DFT results

rhombohedral Ta₂Fe₃AlSb (space group R3m, #160)
functional: r2SCAN meta-GGA
magnetic moment per atom: 0.0 Bohr magnetons per atom

tetragonal Ti₅Si₄ (space group P4₁2₁2, #92)
functional: r2SCAN meta-GGA
mass density: 4.30 g/cm3
E_compound − E_competing phases: -21 meV atom⁻¹
cohesive energy: 5.50 eV atom⁻¹
N(EF): 0.60 per eV per atom
measured: density = 4.25 g/cm³ (tetragonal)

Cu3Sb (space group P4/nmm)
functional: r2SCAN meta-GGA
formation enthalpy: 0.1 eV atom⁻¹
measured: Cu3Sb (phase not stated): formation enthalpy = -2.5 kcal/mol (298 K)

PdTe3 (space group R-3m)
functional: r2SCAN meta-GGA
volume: 26 Å³ per atom